formula; case; method; remark; result
SiO₂(101) (α-cristobalite, 4.9 Si–CH₃ nm⁻²); "surface Si atom (bonded to 3 O, and to O of the adsorbate; 2.3 Å below the adsorbate-free surface's top heavy atom) beside reacted CO2 (turned into C2H3O2 (with CH3 from the slab, on Si)), 0.61 nm⁻² coverage"; HSE06 ΔSCF on r2SCAN+rVV10 geometries; "its lab check passed, but had no case like this; other products may be lower"; "core-level Si 2p3/2 binding energy (from the vacuum level of the adsorbate-free surface, calibrated to one measured line) 107.86 eV; core-level Si 2p3/2 binding-energy shift (relative to the substrate's own line) 0.40 eV"
the gas-phase ligand exchange ZrCl4 + Si2H6 → ZrHCl3 + SiH3SiH2Cl; -; ωB97X-D3(BJ); -; "Zr-Cl distance (reacting bond in the first reactant) 2.31 Å; Zr-Cl Mayer bond order (reacting bond in the first reactant) 1.12; Hirshfeld charge on the Zr in the first reactant 0.63 e; Si-H distance (reacting bond in the second reactant) 1.49 Å; Si-H Mayer bond order (reacting bond in the second reactant) 0.95; Hirshfeld charge on the Si at the reaction site in the second reactant 0.2 e"